Computed values

When rhombohedral Ca2AsI(10-14) on a hexagonal BaAgSb(11-20) substrate is calculated with r²SCAN+rVV10, the work per unit area to separate the interface into two free surfaces is 0.76 J/m^2, the shortest nearest-neighbour distance across the interface is 2.58 Å and the potential step due to the interface dipole is -0.16 eV.
When orthorhombic V2MoO8(010) on an orthorhombic MoO3(100) substrate is calculated with r²SCAN+rVV10, the work per unit area to separate the interface into two free surfaces is 0.50 J/m^2, the shortest nearest-neighbour distance across the interface is 2.27 Å and the potential step due to the interface dipole is 0.41 eV.
When Fm-3m DyH2(111) on R-3m RbLaO2(0001) is calculated with r²SCAN+rVV10 (remark: this method failed a lab check: work of separation), the work per unit area to separate the interface into two free surfaces is 0.19 J/m^2.
We ran r²SCAN+rVV10 on Pm-3m TiIr3(110) on Fd-3m MgAl2O4(110) (remark: this method failed a lab check: work of separation) and found that its work per unit area to separate the interface into two free surfaces is 2.06 J/m^2.
When cubic KCl(100) on a tetragonal CaO2(001) substrate is calculated with r²SCAN+rVV10, the work per unit area to separate the interface into two free surfaces is 0.31 J/m^2, the shortest nearest-neighbour distance across the interface is 2.69 Å and the potential step due to the interface dipole is -0.20 eV.
We ran r²SCAN+rVV10 on cubic Ta(110) on a cubic Gd2O3(110) substrate (remark: this method failed a lab check: work of separation) and found that its work per unit area to separate the interface into two free surfaces is 1.77 J/m^2.
We ran r²SCAN+rVV10 on hexagonal MoS2(0001) on a monoclinic Bi2Se3O10(110) substrate and found that its work per unit area to separate the interface into two free surfaces is 0.20 J/m^2, its shortest nearest-neighbour distance across the interface is 2.96 Å and its potential step due to the interface dipole is -0.04 eV.
We ran r²SCAN+rVV10 on tetragonal BaWO4(001) on a tetragonal Ga2AsP(001) [zincblende (100)] substrate and found that its work per unit area to separate the interface into two free surfaces is 0.84 J/m^2, its shortest nearest-neighbour distance across the interface is 2.10 Å and its potential step due to the interface dipole is -1.66 eV.
We ran r²SCAN+rVV10 on cubic BaSe(100) on a HfO2(100) (Pca21) substrate and found that its work per unit area to separate the interface into two free surfaces is 0.66 J/m^2, its shortest nearest-neighbour distance across the interface is 2.71 Å and its potential step due to the interface dipole is -1.36 eV.
When orthorhombic TaNi3(100) on a hexagonal BeO(10-10) substrate is calculated with r²SCAN+rVV10 (remark: this method failed a lab check: work of separation), the work per unit area to separate the interface into two free surfaces is 1.64 J/m^2.
When cubic Co(100) on an orthorhombic Ag3Sn(100) substrate is calculated with r²SCAN+rVV10, the work per unit area to separate the interface into two free surfaces is 2.70 J/m^2, the shortest nearest-neighbour distance across the interface is 2.59 Å and the work function of Co minus that of Ag3Sn is -0.12 eV.
We ran r²SCAN+rVV10 on Ibam Ba2ZnSb2(110) on P-3m1 La2O3(0001) and found that its work per unit area to separate the interface into two free surfaces is 0.52 J/m^2, its shortest nearest-neighbour distance across the interface is 2.53 Å and its potential step due to the interface dipole is -0.58 eV.
We ran r²SCAN+rVV10 on P21/c TaON(100) on Fm-3m SrO(100) and found that its work per unit area to separate the interface into two free surfaces is 1.46 J/m^2, its shortest nearest-neighbour distance across the interface is 2.01 Å and its potential step due to the interface dipole is 3.72 eV.
We ran r²SCAN+rVV10 on hexagonal BN(0001) on an orthorhombic BaGeO3(001) substrate and found that its work per unit area to separate the interface into two free surfaces is 0.36 J/m^2, its shortest nearest-neighbour distance across the interface is 2.67 Å and its potential step due to the interface dipole is -0.05 eV.
When R-3m Sb2Te3(0001) on P42/nmc HfO2(101) is calculated with r²SCAN+rVV10, the work per unit area to separate the interface into two free surfaces is 0.33 J/m^2, the shortest nearest-neighbour distance across the interface is 3.21 Å and the potential step due to the interface dipole is -0.20 eV.
When Ag(111) on W2C(101) (ζ-Fe2N structure) is calculated with r²SCAN+rVV10, the reversible work per unit area to separate the interface into two free surfaces is 2.58 J/m^2, the effective work of adhesion min(W_sep, 2γ_metal) is 2.48 J/m^2, the Young's contact angle is 0 degrees and the metal–substrate distance is 2.07 Å.
We ran r²SCAN+rVV10 on tetragonal CuAl2(110) on a W(110) (Im-3m) substrate and found that its work per unit area to separate the interface into two free surfaces is 4.17 J/m^2, its shortest nearest-neighbour distance across the interface is 2.61 Å and its work function of CuAl2 minus that of W is -0.52 eV.
When 2L-ZnC4H2O4(H2O)2 is calculated with r²SCAN+rVV10, the energy per unit area required to separate the layers is 0.613 J/m^2, the shear stiffness K_s is 52.9 GPa/nm and the interlayer gap between outermost atomic planes is 0.702 Å.
We ran r²SCAN+rVV10 on tetragonal W2B(211) on a tetragonal W5Si3(110) substrate and found that its work per unit area to separate the interface into two free surfaces is 5.11 J/m^2, its shortest nearest-neighbour distance across the interface is 2.08 Å and its work function of W2B minus that of W5Si3 is 0.21 eV.
When tetragonal PdS(101) on a cubic FeSi(110) substrate is calculated with r²SCAN+rVV10, the work per unit area to separate the interface into two free surfaces is 2.42 J/m^2, the shortest nearest-neighbour distance across the interface is 2.15 Å and the potential step due to the interface dipole is -0.03 eV.
We ran r²SCAN+rVV10 on C2/m As2Te3(001) on I-42d AgInTe2(110) and found that its work per unit area to separate the interface into two free surfaces is 0.30 J/m^2, its shortest nearest-neighbour distance across the interface is 2.87 Å and its potential step due to the interface dipole is -0.19 eV.
When rhombohedral SrSn2As2(0001) on a hexagonal Si3N4(10-10) substrate is calculated with r²SCAN+rVV10 (remark: this method failed a lab check: work of separation), the work per unit area to separate the interface into two free surfaces is 1.32 J/m^2.
When NiAl(110) on CoSi2(110) (fluorite structure) is calculated with r²SCAN+rVV10, the reversible work per unit area to separate the interface into two free surfaces is 3.12 J/m^2, the effective work of adhesion min(W_sep, 2γ_metal) is 3.12 J/m^2 and the metal–substrate distance is 1.99 Å.
When cubic YPtSb(110) on a cubic CdTe(110) substrate is calculated with r²SCAN+rVV10, the work per unit area to separate the interface into two free surfaces is 1.34 J/m^2, the shortest nearest-neighbour distance across the interface is 2.80 Å and the potential step due to the interface dipole is -0.21 eV.